Mg-Pd-Zn compound Mg₂Pd₃Zn (space group P4/mmm), (101) slab, 11.4 Å film; DFT (LDA); E_vac − E_F: 3.68 eV
RuSn4 (space group Ccce), (010) surface, 11.8 Å film; r²SCAN+rVV10; E_vac − E_F: 4.06 eV
Ta-Ag-Ir compound Ta₁₂Ag₂Ir₁₃ (space group C2), far pair; HISS; N(E) within ~0.4 eV of E_F: 0.339 states/eV per atom
InGa3N3As (space group Cm), (010) surface, 8.7 Å film; DFT-HSE06; theoretical E_g (direct): 1.071 eV
Cr3W (space group C2/m); TM; N(E) within ~0.4 eV of E_F: 0.719 states/eV per atom
Al₂Se₂Te (space group I4₁md), Se-site Bi (BiSe), 1 in 16; DFT-r2SCAN; total magnetization of the cell: 1 Bohr magnetons; highest spin moment of any atom: 0.204 Bohr magnetons
TaNi7As2 (space group I4/mmm); MACE-MPA-0 (machine-learned potential) (remark: without LO-TO splitting); highest-frequency Γ mode without LO–TO splitting: 251 1/cm
tetragonal germanium oxide, Ge-site Mg (MgGe), 1 in 8; PET-OMat-S+D3(BJ) (machine-learned potential); substitution energy: 1.67 eV
magnesium orthosilicate (Mg₂SiO₄) (space group Fd3̄m), Mg-site Zn (ZnMg), 1 in 16; TASK; theoretical maximum gap around the Fermi energy: 6.835 eV; theoretical gap between the highest occupied and lowest unoccupied levels: 6.835 eV [lab value: undoped Mg2SiO4 (forsterite, Pnma): band gap = 8.8 eV (298 K, approximate value)]
Ti₈Al₂C₃N₃ (space group P3m1), Ti-site Nb (NbTi) (site 4 of 8), 12.5% Nb; DFT (LDA); N(E) within ~0.4 eV of E_F: 0.362 states/eV per atom
Co2In3 (space group P-3m1); DFT-PBEsol; incompressibility: 116 GPa
SrP₂ (strontium phosphide) (space group P2₁/c), P-site As (AsP) (site 2 of 3), 1 in 24; DFT-HSE06 (remark: doubtful: it includes the strain energy of another functional's geometry); substitution energy: 0.11 eV